Calculated properties

Compound & System & Theory & Remark & Oxygen-17 quadrupolar coupling C_Q [MHz] \\
\hline
amorphous In-Ga oxide (In:Ga = 2:1) & O atom (bonded to 2 In and 1 Ga; 3.21 Å from the defect) at an O vacancy (charge 0; the missing O was bonded to 4 In; nearest metals In at 1.8 Å, In at 2.1 Å, In at 2.3 Å, In at 2.7 Å and Ga at 3.7 Å) & LAK on r2SCAN geometries & such values missed their lab check; a learned potential made the glass & 4.55 \\
a-InGaZnO (In:Ga:Zn = 3:2:1) & O atom (bonded to 2 In and 1 Ga; 3.01 Å from the defect) at interstitial H (charge +1; as a hydroxyl; nearest metals Ga at 2.4 Å, In at 2.5 Å, In at 2.8 Å, In at 2.9 Å and In at 3.0 Å) & HSE06 on r2SCAN geometries & such values missed their lab check; a learned potential made the glass & 4.84 \\
a-InGaZnO (In:Ga:Zn = 3:1:1) & O atom (bonded to 2 In and 1 Ga; to 3 In and 1 Ga without the defect; 1.44 Å from the defect) at interstitial H (charge -1; as a hydroxyl; nearest metals Zn at 2.3 Å, In at 2.5 Å, Zn at 2.5 Å, In at 2.7 Å and In at 3.0 Å) & LAK on r2SCAN geometries & such values missed their lab check; a learned potential made the glass; metals trap two of the electrons, and in HSE06 such forms are almost never as stable as charge +1 & 2.59 \\
a-InGaO (In:Ga = 1:5) & O atom (bonded to 3 Ga; 2.26 Å from the defect) at interstitial H (charge -1; as H on metal; nearest metals Ga at 1.6 Å, Ga at 1.9 Å, Ga at 2.6 Å, Ga at 2.9 Å and Ga at 3.0 Å) & LAK on r2SCAN geometries & such values missed their lab check; a learned potential made the glass; usually not the lowest form at this charge & 4.71 \\